DFT (PBEsol) gives AsBi3Fe4V4 (space group P-43m, #215) a calculated energy band gap of 0.2 eV.

HSE06@PBE gives rhombohedral Ca3SiO5 (space group R3m) a calculated largest gap near EF of 4.796 eV and a calculated E_gap (HOMO-LUMO) of 4.796 eV.

DFT-LDA gives CNZr2 (space group C2/m, #12) a density of states within about 0.4 eV of the Fermi energy of 0.288 states/eV per atom.

PET-MAD-S 1.6 (machine-learned potential) predicts that Cd4Mg2STe5 (space group Cm, #8) has a speed of sound (shear waves, polycrystal) of 1.718 km s⁻¹ and a Debye temperature from elastic wave velocities of 179.6 K.

DFT (PBE) gives the (11-20) surface of MgHg2S2Se (space group P3m1) (8.5 Å film) a specific surface energy of 0.2 J/m².

SCAN gives the P_{Ru} (q = 0) defect in zirconium ruthenium phosphide (space group P31m, #157) (27-atom supercell, referenced to the pure elements) (remark: doubtful: it includes the strain energy of another functional's geometry) an E_f of 1.2 eV.

r2SCAN+SOC gives Si6TaW2 (space group C2/m, #12) (remark: doubtful: it includes the strain energy of another functional's geometry) an E_f of -0.3 eV atom⁻¹.

DFT (PBEsol) predicts that disodium peroxide (space group P-62m, #189) has an average high-frequency dielectric constant of 2.506 and an orientationally averaged refractive index in the long-wavelength limit of 1.583.